First-principles data

Within r²SCAN, SrCoIrAs₂ (I-4m2) is found to have an elastic constant (C11) of 155 GPa, an elastic constant (C12) of 35.8 GPa, an elastic constant (C13) of 58.6 GPa, an elastic constant (C33) of 91.4 GPa, an elastic constant (C44) of 27.2 GPa and an elastic constant (C66) of 32.8 GPa.
Within r²SCAN, CaNiRuGe₂ (I-4m2) is found to have an elastic constant (C11) of 196 GPa, an elastic constant (C12) of 77.2 GPa, an elastic constant (C13) of 68.4 GPa, an elastic constant (C33) of 153 GPa, an elastic constant (C44) of 63.6 GPa and an elastic constant (C66) of 84.0 GPa.
SrIn(BO₃)₂ (R-3) was studied in r²SCAN, where its elastic constant (C11) equals 191 GPa, its elastic constant (C12) equals 81.8 GPa, its elastic constant (C13) equals 74.8 GPa, its elastic constant (C33) equals 106 GPa, its elastic constant (C44) equals 37.9 GPa and its elastic constant (C14) equals 17.6 GPa.
Zr₆AuSn (Pm-3) was studied in r²SCAN, where its elastic constant (C11) equals 226 GPa, its elastic constant (C12) equals 58.3 GPa and its elastic constant (C44) equals 53.6 GPa.
SrPdGa₃ (I4mm) was studied in r²SCAN, where its elastic constant (C11) equals 118 GPa, its elastic constant (C12) equals 27.5 GPa, its elastic constant (C13) equals 60.6 GPa, its elastic constant (C33) equals 118 GPa, its elastic constant (C44) equals 34.8 GPa and its elastic constant (C66) equals 26.3 GPa.
Within r2SCAN+rVV10, SrMg₅Sb₄ (P-3m1) is found to have an elastic constant (C11) of 80.1 GPa, an elastic constant (C12) of 36.8 GPa, an elastic constant (C13) of 22.6 GPa, an elastic constant (C33) of 81.3 GPa, an elastic constant (C44) of 20.3 GPa and an elastic constant (C14) of -4.4 GPa.
Within r²SCAN, Pd₆AuIn₂ (C2/m) (remark: elastically unstable) is found to have an elastic constant (C44) of 18.2 GPa, an elastic constant (C55) of 31.4 GPa, an elastic constant (C66) of 36.6 GPa, an elastic constant (C15) of -24.3 GPa, an elastic constant (C25) of 43.8 GPa and an elastic constant (C35) of -9.2 GPa.
Within r2SCAN+rVV10, YMgInTe₃ (Cmcm) (remark: elastically unstable) is found to have an elastic constant (C11) of 58.7 GPa, an elastic constant (C12) of 20.5 GPa, an elastic constant (C13) of 15.6 GPa, an elastic constant (C22) of 35.5 GPa, an elastic constant (C23) of 11.2 GPa and an elastic constant (C33) of 60.7 GPa.
Within r²SCAN, TlI-type AgCl (remark: elastically unstable) is found to have an elastic constant (C44) of 16.4 GPa, an elastic constant (C55) of 7.8 GPa and an elastic constant (C66) of -28.1 GPa.
BaCuCrTe3 (P21/m) was studied in r2SCAN+rVV10, where its elastic constant (C46) equals -0.4 GPa.
Within r²SCAN, TlCr₃S₅ (C2/m) is found to have an elastic constant (C11) of 80.9 GPa, an elastic constant (C12) of 26.0 GPa, an elastic constant (C13) of 37.5 GPa, an elastic constant (C22) of 145 GPa, an elastic constant (C23) of 36.4 GPa and an elastic constant (C33) of 108 GPa.
CaAu (Cmcm) was studied in r²SCAN, where its elastic constant (C44) equals 26.5 GPa, its elastic constant (C55) equals 26.9 GPa and its elastic constant (C66) equals 18.8 GPa.